| Formula | Symmetry | Case | Method | Remark | Result |
|---|---|---|---|---|---|
| InAlZnO4 | R3m | - | DFT (PBEsol) | - | lowest Γ-point phonon frequency excluding acoustic modes (imaginary reported as negative) 93.17 cm⁻¹; mean electronic dielectric constant ε∞ 4.094; orientationally averaged refractive index in the long-wavelength limit 2.023 |
| YCuF6 | R-3m | - | r2SCAN meta-GGA | - | lowest Γ-point phonon frequency excluding acoustic modes (imaginary reported as negative) -102.6 cm⁻¹ |
| thiourea (CH4N2S) | Pnma | at 3 GPa | HSE06+D3 | - | lowest Γ-point phonon frequency excluding acoustic modes (imaginary reported as negative) 26.40 cm⁻¹ |
| titanium iron rhodium germanide TiFeRhGe | F-43m | - | MACE-MPA-0 (machine-learned potential) | - | lowest Γ-point phonon frequency excluding acoustic modes (imaginary reported as negative) 171.8 cm⁻¹ |
| CuAlTe2 | Pmn21 | - | DFT (PBEsol) | - | lowest Γ-point phonon frequency excluding acoustic modes (imaginary reported as negative) 42.62 cm⁻¹ |
| ThBi intermetallic | R-3m | ε_[0001] = -2%, uniaxial | DFT (PBEsol) | - | lowest Γ-point phonon frequency excluding acoustic modes (imaginary reported as negative) 55.11 cm⁻¹ |
| Al2AgS3I | Cm | - | PET-OMat-S (machine-learned potential) | - | lowest Γ-point phonon frequency excluding acoustic modes (imaginary reported as negative) 27.70 cm⁻¹ |
| lutetium manganese iridium arsenide Lu2MnIr4As3 | P-4m2 | - | SevenNet-l3i5 (machine-learned potential) | not the ground state; doubtful: it relaxed to a cell whose proportions differ from the given one's by over 8% | lowest Γ-point phonon frequency excluding acoustic modes (imaginary reported as negative) 36.63 cm⁻¹ |
| Zn3Cd5S7Te | Cm | - | PET-OMat-S (machine-learned potential) | - | lowest Γ-point phonon frequency excluding acoustic modes (imaginary reported as negative) 37.57 cm⁻¹ |
| V2In intermetallic | Cmcm | - | PET-MAD-S 1.6 (machine-learned potential) | - | lowest Γ-point phonon frequency excluding acoustic modes (imaginary reported as negative) 86.02 cm⁻¹ |
| LaTaN2O | P21/c | - | MACE-MPA-0 (machine-learned potential) | - | lowest Γ-point phonon frequency excluding acoustic modes (imaginary reported as negative) 32.20 cm⁻¹ |
| LaErCu2Si2 | P-3m1 | - | SevenNet-0 (machine-learned potential) | - | lowest Γ-point phonon frequency excluding acoustic modes (imaginary reported as negative) 70.95 cm⁻¹ |
| cobalt nickel silicide CoNi3Si2 | P-6m2 | - | PET-OMat-S (machine-learned potential) | - | lowest Γ-point phonon frequency excluding acoustic modes (imaginary reported as negative) 83.32 cm⁻¹ |
| FeCo2Pb intermetallic | Fm-3m | - | DFT (PBEsol) | - | lowest Γ-point phonon frequency excluding acoustic modes (imaginary reported as negative) 149.9 cm⁻¹ |
| MnAl5 | P-62m | - | SevenNet-0 (machine-learned potential) | - | lowest Γ-point phonon frequency excluding acoustic modes (imaginary reported as negative) 118.2 cm⁻¹ |
| TaPd3 intermetallic | Pmmn | - | HISS | - | lowest Γ-point phonon frequency excluding acoustic modes (imaginary reported as negative) 92.06 cm⁻¹ |